Computed values

Calculations on SrCaTiMnO6 [Pmmm] with PET-OMat-S (machine-learned potential) yield a volume of 11.6 Å³/atom.
With r2SCAN meta-GGA, we obtain for magnesium titanium indium carbide (MgTiInC) [P-6m2] an energy of formation of -0.38 eV/atom.
Calculations on strontium cadmium iron oxide (Sr3CdFe2O6) [C2/m] (ε_biax = -1.6% in the (100) plane) with PW91 yield a density of states within about 0.4 eV of the Fermi level of 0.307 states/eV per atom, a spin polarisation near the Fermi level of -54.08 %, a largest spin moment on one atom of 3.042 μB, an energy relative to the unstrained cell of 5.450 meV/atom and a mean in-plane stress, positive in tension of -3.743 GPa.
With rev-vdW-DF2, we obtain for TaMoSe4 [P-6m2] (remark: doubtful: it includes the strain energy of another functional's geometry) an energy of formation of -0.72 eV/atom.
Calculations on PbF2 [Fm-3m] (-1.5% biaxial strain in the (111) plane) with DFT-LDA yield an energy relative to the unstrained cell of 2.460 meV/atom and a mean in-plane stress, positive in tension of -1.649 GPa.
With r2SCAN meta-GGA, we obtain for cubic perovskite rubidium magnesium fluoride [Pm-3m] a volume of 13.3 Å³/atom.
Calculations on VTiCN [P4/mmm] (uniaxial strain ε = +3% along [001]) with r2SCAN meta-GGA yield a density of states within about 0.2 eV of the Fermi level of 0.538 states/eV per atom and a mean Fermi velocity of 4.840 10⁵ m/s.
Calculations on intermetallic RuCu [P4/mmm] with DFT (PBEsol) yield a density of 10.86 g/cm³, a mean distance to the nearest neighbour of 2.531 Å, a lattice constant a of 2.531 Å, a lattice constant c of 3.929 Å and a mean distance from the Cu site to its 12 nearest neighbours of 2.615 Å.